Computed values

DFT-r2SCAN predicts that ScHf$_{2}$Ir$_{2}$PtSnBiTe (space group Imm2, no. 44) has a density of 12.33 g/cm³ and a cohesive energy of 5.90 eV/atom.

r²SCAN+rVV10 gives Cs2SiTe3 (space group C2/m) a density of 4.28 g/cm³ and a cohesive energy of 3.14 eV/atom.